Computed values

BiIn$_{2}$MnS$_{6}$ (P2$_{1}$/m) by r2SCAN+rVV10 → phonon entropy S$_{ph}$(50 K) 47 J/(mol K), phonon entropy S$_{ph}$(100 K) 120 J/(mol K), phonon entropy S$_{ph}$(200 K) 244 J/(mol K), phonon entropy S$_{ph}$(298 K) 332 J/(mol K), phonon entropy S$_{ph}$(600 K) 499 J/(mol K), phonon entropy S$_{ph}$(1000 K) 625 J/(mol K)
B$_{3}$O$_{6}$Sb (C2) by DFT (r2SCAN) → phonon entropy S$_{ph}$(50 K) 10 J/(mol K)
LiO$_{3}$ (Imm2) by DFT (r2SCAN) → phonon entropy S$_{ph}$(50 K) 4.0 J/(mol K)
Na$_{3}$VO$_{4}$·3H$_{2}$O (R3) by DFT (r2SCAN) → phonon entropy S$_{ph}$(50 K) 14 J/(mol K)
MnPO4·H2O (C2/c) by r2SCAN+U → phonon entropy S$_{ph}$(50 K) 5.4 J/(mol K)
CdI2-type NiO$_{2}$ by r2SCAN+U+rVV10 → phonon entropy S$_{ph}$(50 K) 1.5 J/(mol K)
C$_{2}$O$_{6}$Ti (P2$_{1}$/c) by DFT (r2SCAN) → phonon entropy S$_{ph}$(50 K) 11.7 J/(mol K)
CuNiO$_{7}$P$_{2}$ (C2) by r2SCAN+U → phonon entropy S$_{ph}$(50 K) 13 J/(mol K)
SrZrSi2O7 (C2) by DFT (r2SCAN) → phonon entropy S$_{ph}$(50 K) 11 J/(mol K)
MoO$_{6}$V$_{3}$ (R3) by r2SCAN+U → phonon entropy S$_{ph}$(50 K) 5 J/(mol K)